| Compound | Symmetry | Case | Theory | Remark | E$_{surf}$ [J/m²] |
|---|---|---|---|---|---|
| CaBe$_{2}$N$_{2}$H$_{6}$F$_{6}$ | P$\bar{3}$ | (10$\bar{1}$0) slab | r²SCAN+rVV10 | - | 0.62 |
| orthorhombic silver indium disulfide | - | (100) slab | r²SCAN+rVV10 | - | 0.55 |
| WV | Pm$\bar{3}$m | (111) slab | DFT-PBEsol | - | 3.62 |
| Cu2TiAl | Fm-3m | (100) surface | DFT (r2SCAN) | - | 2.14 |
| In2SnTe | I-42d | (110) surface | r²SCAN+rVV10 | - | 0.48 |
| AlGaHfSi | I$\bar{4}$m2 | (101) slab | DFT (r2SCAN) | - | 1.29 |
| Sc$_{2}$LiNaTe$_{4}$ | R$\bar{3}$m | (0001) slab | r²SCAN+rVV10 | may be polar | 0.84 |
| Ta$_{2}$KRbTe$_{2}$O$_{12}$ | C222$_{1}$ | (201) slab | DFT (r2SCAN) | may be polar | 1.23 |
| Pd$_{7}$Se$_{2}$ | P2$_{1}$/c | (10$\bar{2}$) slab | DFT (r2SCAN) | - | 0.91 |
| Cd$_{3}$Hg$_{7}$AgGdTe$_{4}$Se$_{8}$ | P1 | (100) slab | r²SCAN+rVV10 | - | 0.27 |
| CdMgBaTe$_{3}$ | Cmcm | (130) slab | DFT (r2SCAN) | - | 0.28 |
| BiSnW$_{13}$V$_{3}$ | I4mm | (001) slab | DFT (r2SCAN) | - | 0.19 |
| Ba4WO7 | C2/c | (100) surface | DFT (r2SCAN) | - | 0.60 |
| Cu$_{2}$Mg$_{3}$ | P4/mbm | (201) slab | DFT (r2SCAN) | - | 0.94 |
| Hg$_{3}$Ta$_{13}$Hf$_{2}$ | Cmm2 | (001) slab | DFT (r2SCAN) | - | 0.79 |
| Al$_{3}$Y$_{8}$AsO$_{19}$ | P2$_{1}$ | (20$\bar{1}$) slab | DFT (r2SCAN) | perhaps lowered by a distortion | 1.25 |
| La$_{2}$SrO$_{3}$S | R3m | (0001) slab | DFT (r2SCAN) | - | 0.84 |
| Zn$_{3}$Ge$_{5}$Te$_{9}$ | P3m1 | (0001) slab | r²SCAN+rVV10 | - | 0.20 |
| Ru$_{2}$TiMg$_{2}$ | I4/mmm | (001) slab | DFT (r2SCAN) | - | 0.67 |
| MgK$_{2}$H$_{4}$ | Pnma | (010) slab | DFT (r2SCAN) | - | 0.24 |
| HfCu4Ag | F-43m | (210) surface | DFT (r2SCAN) | - | 2.00 |
| Zr$_{4}$TlO$_{2}$N$_{3}$ | R$\bar{3}$m | (0001) slab | DFT (r2SCAN) | - | 0.13 |
| ZrHf$_{4}$Pb$_{5}$O$_{15}$ | R$\bar{3}$ | (0001) slab | DFT (r2SCAN) | - | 0.04 |
| HfScLaCaO$_{6}$ | P2$_{1}$ | (11$\bar{2}$) slab | DFT (r2SCAN) | - | 1.40 |